Computed values

Sc$_4$RhIr$_3$ [I4/mmm]
functional: r2SCAN
interband ε2 (0.5 eV): 102
interband ε2 (0.75 eV): 87
interband ε2 (1 eV): 55
interband ε2 (1.25 eV): 38
interband ε2 (1.5 eV): 23
interband ε2 (2 eV): 11

Ba$_3$Pd$_7$In$_2$ [R-3m]
functional: r2SCAN
interband ε2 (0.5 eV): 66
interband ε2 (0.75 eV): 28
interband ε2 (1 eV): 18
interband ε2 (1.25 eV): 17
interband ε2 (1.5 eV): 17
interband ε2 (2 eV): 17

HfAg5 [C2/m]
functional: r2SCAN
interband ε2 (3 eV): 14
interband ε2 (5 eV): 5.4

HfTi$_2$Zn [P4/mmm]
functional: r2SCAN
interband ε2 (3 eV): 16
interband ε2 (5 eV): 6.8

TaW$_5$ [Cmmm]
functional: r2SCAN
interband ε2 (0.5 eV): 37
interband ε2 (0.75 eV): 28
interband ε2 (1 eV): 35
interband ε2 (1.25 eV): 34
interband ε2 (1.5 eV): 30
interband ε2 (2 eV): 23

SrMg$_2$Sn$_2$ [P4/nmm]
functional: r2SCAN
interband ε2 (0.5 eV): 16
interband ε2 (0.75 eV): 7.7
interband ε2 (1 eV): 6.4
interband ε2 (1.25 eV): 6.3
interband ε2 (1.5 eV): 13
interband ε2 (2 eV): 19

Pt$_8$Cu$_2$Au [C2/m]
functional: r2SCAN
interband ε2 (3 eV): 11
interband ε2 (5 eV): 4.8

Mg3Ga2Sn [P4/mmm]
functional: r2SCAN
interband ε2 (3 eV): 13
interband ε2 (5 eV): 2.0

Sc$_4$Ni$_2$Pt [R-3m]
functional: r2SCAN
interband ε2 (3 eV): 10
interband ε2 (5 eV): 9.7

V$_2$CrNi [P4/mmm]
functional: r2SCAN
interband ε2 (3 eV): 28
interband ε2 (5 eV): 9.5

BaY$_2$In$_3$ [P4/mmm]
functional: r2SCAN
interband ε2 (0.5 eV): 25
interband ε2 (0.75 eV): 38
interband ε2 (1 eV): 35
interband ε2 (1.25 eV): 28
interband ε2 (1.5 eV): 25
interband ε2 (2 eV): 19

Zr$_3$PdPt$_2$In$_2$Ga [Amm2]
functional: r2SCAN
interband ε2 (0.5 eV): 10
interband ε2 (0.75 eV): 21
interband ε2 (1 eV): 33
interband ε2 (1.25 eV): 24
interband ε2 (1.5 eV): 23
interband ε2 (2 eV): 32